Calculated properties

Formula & Case & Theory & Remark & Activation energy from the adsorbed reactant [eV] \\
\hline
Si(CH3)2(OH)* → Si(CH3)(OH)* + CH3* on Mo(110) & - & optB88-vdW//rev-vdW-DF2 & the same calculation in rev-vdW-DF2 missed its lab check & 0.57 \\
reaction RuCp2* → Ru(Cp)* + (Cp)* on Ru(0001) precovered with 10.1 H per nm² & 1.59 nm² cell & RPBE//rev-vdW-DF2 & the search may have missed a lower arrangement of the layer; DFT didn't follow the whole path; the reactant is unbound in this method, so this means little & 1.62 \\
RhCl(CO)2* dissociation into RhCl(CO)* and CO* on Cl-precovered Rh(111) (6.0 Cl/nm²) & 1.01 nm² cell & rev-vdW-DF2 & this method missed its lab check on clean surfaces' barriers; an adsorbed state may be short-lived & 0.50 \\